Task: estimate the r²SCAN result for monoclinic CdO₅SiSn [C2/c].
Answer: lowest optical phonon at the zone centre (negative if imaginary) 12.97 cm⁻¹, mean electronic relative permittivity 3.478 and long-wavelength refractive index (mean over directions) 1.865

Q: What does GGA-PBEsol give for monoclinic HgSe₂TeZn₂ [Cm] (remark: doubtful: it relaxed to a cell whose proportions differ from the given one's by over 8%)?
A: The lowest optical phonon at the zone centre (negative if imaginary) is 21.30 cm⁻¹.

Task: estimate the HISS result for hexagonal close-packed Ti (-1.2% biaxial strain in the (10-10) plane).
Answer: lowest optical phonon at the zone centre (negative if imaginary) -28.24 cm⁻¹

Q: What does HISS give for monoclinic N₆NbTaZn₄ [C2]?
A: The lowest optical phonon at the zone centre (negative if imaginary) is 85.33 cm⁻¹.

Task: estimate the HSE result for hexagonal AgBa₂CuP₂ [P6̄m2].
Answer: lowest optical phonon at the zone centre (negative if imaginary) 69.95 cm⁻¹

Q: What does GGA-PBEsol give for chalcopyrite AgAlS₂ (-2% uniaxial strain along [001])?
A: The lowest optical phonon at the zone centre (negative if imaginary) is 32.74 cm⁻¹, the mean electronic relative permittivity is 6.151, the long-wavelength refractive index (mean over directions) is 2.480 and the birefringence (extraordinary less ordinary index) is -0.092.
In the lab, unstrained AgAlS2 (chalcopyrite, I-42d) shows a refractive index of 2.3.

Task: estimate the BEEF-vdW result for orthorhombic B₂Ta [Pmmn].
Answer: lowest optical phonon at the zone centre (negative if imaginary) 145.3 cm⁻¹

Task: estimate the GGA-PBEsol result for Mo2NbRu2Cu [P4mm].
Answer: lowest optical phonon at the zone centre (negative if imaginary) 91.86 cm⁻¹, resistivity from phonons at 300 K (in the basal plane) 26.69 μΩ cm, resistivity from phonons at 300 K (along c) 53.93 μΩ cm, electron-phonon coupling constant λ 1.373 and electrons' mean free path at 300 K 2.431 nm

Q: What does r²SCAN give for Al5PSb4 [I-4]?
A: The lowest optical phonon at the zone centre (negative if imaginary) is 88.97 cm⁻¹, the mean lattice thermal conductivity at 300 K is 32.66 W/(m K), the lattice thermal conductivity across the c axis at 300 K is 32.77 W/(m K), the lattice thermal conductivity along the c axis at 300 K is 32.44 W/(m K) and the mean lattice thermal conductivity at 300 K with a single isotope of each element is 33.39 W/(m K).

Task: estimate the GGA-PBEsol result for orthorhombic Ba₂O₃Sc [Immm] (+1.5% uniaxial strain along [001], other dimensions held).
Answer: lowest optical phonon at the zone centre (negative if imaginary) 80.12 cm⁻¹

Q: What does SevenNet-0 (machine-learned potential) give for Ba2CuAuO4 [P4/mmm] (-2% biaxial strain in the (100) plane)?
A: The lowest optical phonon at the zone centre (negative if imaginary) is 56.72 cm⁻¹.

Q: What does GGA-PBEsol give for tetragonal Au₄HfMn [P4/mmm] (at 4 GPa)?
A: The lowest optical phonon at the zone centre (negative if imaginary) is 61.56 cm⁻¹.

Q: What does GGA-PBEsol give for PbZnSn2Se4 [Pmmm]?
A: The lowest optical phonon at the zone centre (negative if imaginary) is -92.08 cm⁻¹.

Q: What does MACE-MPA-0 (machine-learned potential) give for InGa5B2P8 [R3m]?
A: The lowest optical phonon at the zone centre (negative if imaginary) is 34.91 cm⁻¹.

Q: What does r2SCAN+D3(BJ) give for rhombohedral Al₂CaS₄ [R3̄m] (+4.5% shear strain between [1-100] and [0001])?
A: The lowest optical phonon at the zone centre (negative if imaginary) is 54.56 cm⁻¹.

Q: What does GGA-PBEsol give for orthorhombic AlCu₂Ru [Pmmm]?
A: The lowest optical phonon at the zone centre (negative if imaginary) is 114.8 cm⁻¹.